Q: What does HSE06+D3(BJ) give for a neutral vacancy on the selenium sublattice (V$_\text{Se}$) (next to 2 Ti and 1 Zr) in ordered Zr$_{0.5}$Ti$_{0.5}$Se$_2$ (C2/m) (calculated in a cell of 36 atoms)?
A: The electronic density of states near the Fermi level (within about 0.4 eV) is 0.281 states/eV per atom.

Q: What does N12 give for gold at the magnesium position (Au$_\text{Mg}$) in MgLaCuZn intermetallic (F$\bar{4}$3m) (sublattice concentration 1/8)?
A: The electronic density of states near the Fermi level (within about 0.4 eV) is 0.612 states/eV per atom.

Task: estimate the BEEF-vdW result for WMo$_8$ intermetallic (I4/mmm).
Answer: electronic density of states near the Fermi level (within about 0.4 eV) 0.645 states/eV per atom

Task: estimate the rVV10 result for a neutral vacancy on the sulfur sublattice (V$_\text{S}$) in HfPt$_4$S$_2$Se$_8$ (P$\bar{3}$m1) (calculated in a cell of 45 atoms).
Answer: electronic density of states near the Fermi level (within about 0.4 eV) 0.262 states/eV per atom